Co (space group P6$_3$/mmc), one nitrogen atom captured by a single vacancy, ferromagnetic, equilibrium vacancy concentration, p(N$_2$) = 1 bar, assuming no compound formation
functional: r2SCAN on rescaled RPBE geometries
remark: not checked against measurements; this functional tends to overestimate metals' moments
log10 of the solubility in N atoms per host atom (100 °C): -31.2
log10 of the solubility in N atoms per host atom (400 °C): -18.9
log10 of the solubility in N atoms per host atom (800 °C): -13.2

gas-phase reaction AsMe2(OiPr) → AsMe2 + OiPr
functional: PBE0-D3(BJ)
remark: not checked against measurements
bond dissociation enthalpy at 298 K: 290.1 kJ/mol
reaction entropy at 298 K and 1 bar: 181 J/(mol K)

Ru(0001), with a full layer of H in fcc hollows, F atom (bonded to 3 Ru of the surface) of reacted XeF2 (split into Xe (with no bond to the surface), F (on Ru) and HF (with H from the slab, with no bond to the surface)), coverage 0.99 per nm²
functional: r2SCAN on r2SCAN+rVV10 geometries
remark: other products may be lower
Bader charge of F (ground state): -0.64 e
Bader charge of F (with the core hole, counting its charge): -0.05 e
adsorbate's gain of Bader electrons with the core hole (which overstates the charge transfer): 0.42

gaseous SiO2, name: silicon dioxide
functional: ωB97M-V//ωB97X-D3(BJ)
change in the cation's energy on relaxing from the neutral's geometry: -0.15 eV
change in the anion's energy on relaxing from the neutral's geometry: -0.49 eV

amorphous SiOCN with 11% H (modelled as Si40O40N18C10H14), one Ar atom, at one cell's lowest site, centred 2.87 Å from the nearest atom of the undisturbed glass, closest contact Ar to H 2.86 Å, at rest
functional: r2SCAN+rVV10
remark: the glass is a bond-switching model
Bader charge of Ar: 0.00 e
largest displacement of an atom of the glass: 0.03 Å
strain energy of the glass: 0.00 eV

Mo(HBr)(NH$_2$)Br* on the Mo/N-terminated β-Mo$_2$N(001) surface
functional: r2SCAN+rVV10//rev-vdW-DF2
remark: the same calculation in rev-vdW-DF2 missed its lab check; some starts fell apart, so it may be short-lived
formation energy (against Mo(s), HBr(g), NH3(g) and H2(g)): -2.97 eV

gas-phase dissociative ionization e⁻ + Mo(MeCp)(NO) → Mo(MeCp) + NO⁺ + 2 e⁻
functional: ωB97M-V//ωB97X-D3(BJ)
remark: not checked against measurements; a ground state's spin is unsure
thermochemical threshold energy at 0 K: 12.57 eV

CH$_3$NH$_2$* → CH$_3$NH* + H* on Hf/N-terminated HfN(100)
functional: optB88-vdW//rev-vdW-DF2
remark: the same calculation in rev-vdW-DF2 missed its lab check; the program warned about an electronic state; the barrier may be too low, as DFT didn't follow the whole path
activation barrier from the adsorbed reactant: 1.11 eV
energy of the transition state relative to the gas-phase reactant: -0.17 eV

gaseous CH3CH2CH2O
functional: ωB97M-V//ωB97X-D3(BJ)
remark: not checked against measurements
adiabatic ionization energy (the cation is rearranged): 6.09 eV

amorphous multicomponent oxide with In, Ga and Zn cations in a mole ratio of 2:2:1, Ga atom (bonded to 4 O; 3.18 Å from the defect) at interstitial H (charge -1; as a hydroxyl; nearest metals Ga at 2.7 Å, Zn at 2.7 Å, In at 2.9 Å, In at 2.9 Å and In at 3.1 Å)
functional: r²SCAN
remark: not checked against measurements; a learned potential made the glass; metals trap two of the electrons, and in HSE06 such forms are almost never as stable as charge +1; without the cell's charged background, about 0.2 eV higher per unit of positive charge; with the core hole its sign may differ
initial-state Ga 1s binding-energy shift (relative to its element's mean in the defect-free film): -0.03 eV
initial-state Ga 1s binding-energy shift (relative to the same atom without the defect): 0.12 eV

fluorinated m-HfO$_2$($\bar{1}$11) slab with 18.3 F atoms per nm² of surface, F atom (bonded to 2 Hf of the surface) of reacted F2 (split into 2 × F (on Hf)), at a coverage of 0.76/nm²
functional: HSE06 ΔSCF on r2SCAN+rVV10 geometries
remark: its lab check passed, but had no case like this; the surface is metastable, as it has a lower form; other products may be lower
core-level F 1s binding energy (from the vacuum level of the adsorbate-free surface, calibrated to one measured line): 692.73 eV

a 4-atom W cluster on bare Si(100), with buckled dimers (p(2×2)), lowest form found, unreacted with the surface
functional: PBEsol
remark: the same calculation in r2SCAN+rVV10 missed its lab check; may include a change of the surface itself; an atom lies within the surface; a much lower form may have been missed; rests on an intact structure that is metastable against reacting with the surface; the flat form isn't level
binding energy per atom against isolated adatoms (positive if bound): 0.81 eV
energy to detach one atom as an isolated adatom: 1.61 eV

N on O's site in amorphous In-Ga oxide (In:Ga = 1:1), at an O site originally bonded to Ga at 1.98 Å, Ga at 2.04 Å, In at 2.16 Å, In at 2.54 Å
functional: HSE06 (relaxed in HSE06)
remark: a learned potential made the glass; not checked against measurements, and a related check on crystals missed; one site in one model
transition level below conduction band (+1/0): 0.48 eV
transition level below conduction band (0/-1): 1.18 eV
transition level above valence band (+1/-1): 1.81 eV
transition level above valence band (+1/0): 2.16 eV
transition level above valence band (0/-1): 1.46 eV

zinc-blende Si$_{0.5}$Ge$_{0.5}$, S$_\text{i}$ migration, an ordered alloy, path: the lowest for long-range travel, charge 0
functional: r²SCAN
remark: a rival form or path lies close; not checked against measurements
migration volume (positive if pressure raises the barrier): 0.4 Å³
slope of the migration barrier with tensile biaxial strain in the (001) plane (minimum over orientations): -98 meV/%
slope of the migration barrier with tensile biaxial strain in the (001) plane (maximum over orientations): 188 meV/%
slope of the migration barrier with tensile strain under uniaxial stress along [110] (minimum over orientations): -53 meV/%
slope of the migration barrier with tensile strain under uniaxial stress along [110] (maximum over orientations): 120 meV/%

LuPdAl (space group P-62m), r2SCAN structure
functional: HSE06 + Boltzmann transport with a constant relaxation time
remark: the same calculation in r2SCAN missed its lab check on Hall coefficients for a constant mean free path; so anisotropic that a polycrystal's value can lie far from the mean
ordinary weak-field Hall coefficient at 295 K (negative if electron-like) (field along a): 2.01 ×10⁻¹⁰ m³/C
ordinary weak-field Hall coefficient at 295 K (negative if electron-like) (field along c): 1.48 ×10⁻¹⁰ m³/C
ordinary weak-field Hall coefficient at 295 K (negative if electron-like) (averaged over directions): 1.83 ×10⁻¹⁰ m³/C

gas-phase dissociative electron attachment e⁻ + GeH(NMe2) → Ge(NMe2)⁻ + H
functional: r2SCAN-D4//ωB97X-D3(BJ)
remark: not checked against measurements; a ground state's spin is unsure
thermochemical threshold energy at 0 K: 2.42 eV